Computed values

Formula	Symmetry	System	Method	Theoretical band gap [eV]
CoZnTi4N2	Amm2, no. 38	+1.2% equibiaxial strain in (010)	HISS	0.00